DFT results

vdW-DF-C09 predicts that Ga8TeSe7 in P3m1, trigonal has a hole mass (harmonic mean over directions) of 0.271 m_e. DFT-r2SCAN predicts that PbSc2SnO6 in R32, rhombohedral has a hole mass (harmonic mean over directions) of 3.164 m_e. DFT-r2SCAN predicts that Ba3In2O3S3 in Imm2, orthorhombic has a hole mass (harmonic mean over directions) of 1.091 m_e. PBE+D3(BJ) gives ZrTiI8 in C2, monoclinic a hole mass (harmonic mean over directions) of 0.609 m_e. DFT-PBEsol predicts that In2Al3P2As3 in Imm2 has a hole mass (harmonic mean over directions) of 0.197 m_e, a shear modulus (Hill average) of 35.77 GPa, a Young's modulus (Hill average) of 91.76 GPa, a Poisson's ratio (Hill average) of 0.283 and a Vickers hardness (empirical estimate) of 5.401 GPa. DFT (LDA) gives ScBiO3 in R32, rhombohedral a hole mass (harmonic mean over directions) of 0.787 m_e. DFT-PBE gives Ta2O5 (tantalum pentoxide) in Pmmn, orthorhombic a hole mass (harmonic mean over directions) of 2.117 m_e. DFT-r2SCAN gives MgZn2Te3 in P63mc (on the lattice of CdZn2Te3) a hole mass (harmonic mean over directions) of 0.314 m_e. DFT-PBEsol gives TiSiC2 in P6_3mc, hexagonal (remark: doubtful) a hole mass (harmonic mean over directions) of 1.566 m_e. PBE+U predicts that HfTiO4 (hafnium titanate) in Pmc2_1, orthorhombic has a hole mass (harmonic mean over directions) of 3.247 m_e. DFT-PBE gives SnGe2Si3N8 in Pm, monoclinic (remark: doubtful) a hole mass (harmonic mean over directions) of 1.907 m_e. DFT-r2SCAN gives ScPb2TaO6 in Pmm2, orthorhombic (remark: doubtful) a hole mass (harmonic mean over directions) of 0.719 m_e. DFT-PBE gives ZrSi2O6 in C222, orthorhombic (+4.5% equibiaxial strain in (001), other strain components zero) (remark: doubtful) a hole mass (harmonic mean over directions) of 2.857 m_e and an energy relative to the unstrained cell of 44.03 meV/atom. DFT-PBE predicts that Al5P2As2Sb in I-4m2, tetragonal (at the lattice parameters of Ga5P2As2Sb) (remark: doubtful) has a hole mass (harmonic mean over directions) of 0.418 m_e. DFT-PBE predicts that Zn2HfSnO6 in R3, rhombohedral (remark: doubtful) has a hole mass (harmonic mean over directions) of 3.091 m_e. DFT-PBEsol predicts that gamma-tin nitride (remark: doubtful) has a hole mass (harmonic mean over directions) of 0.817 m_e. DFT-PBE gives BaCaTi2O6 in P4/mmm, tetragonal (applied [110]–[001] shear of +1.8%) (remark: doubtful) a hole mass (harmonic mean over directions) of 1.257 m_e. DFT-PBE gives KYS2 in R-3m a hole mass (harmonic mean over directions) of 0.578 m_e. PBE+U predicts that tetragonal perovskite lead titanate (+1.6% equibiaxial strain in (110), other strain components zero) has a hole mass (harmonic mean over directions) of 0.613 m_e, an energy relative to the unstrained cell of 3.165 meV/atom and a mean in-plane stress, positive in tension of 2.681 GPa. r2SCAN+D3(BJ) gives In2SeS in R3m, rhombohedral a hole mass (harmonic mean over directions) of 0.311 m_e. DFT-r2SCAN gives GeSi2O6 in C222, orthorhombic (+1% [100] uniaxial strain) (remark: doubtful) a hole mass (harmonic mean over directions) of 2.779 m_e. vdW-DF-cx gives MgSn5O6 in P4mm (+1.5% biaxial strain in the (001) plane, other dimensions held) a hole mass (harmonic mean over directions) of 1.734 m_e. SCAN predicts that PbSrZr2O6 in P4/mmm, tetragonal (at the lattice parameters of BaSrZr2O6) (remark: doubtful) has a hole mass (harmonic mean over directions) of 1.533 m_e. DFT-PBEsol gives Mn2STe in Pm, monoclinic (-0.75% [100] uniaxial strain) (remark: doubtful: the gap is so narrow that the bands may be inverted) a hole mass (harmonic mean over directions) of 0.707 m_e.